How well do first-principles methods describe Na2Mn(NH2)4 (P21/c)?

Density: calculated: DFT-r2SCAN 1.96 g/cm³ | measured: 1.86 g/cm³ (single crystal, monoclinic, direct density measurement); 1.89 g/cm³ (single crystal, X-ray density, X-ray diffraction)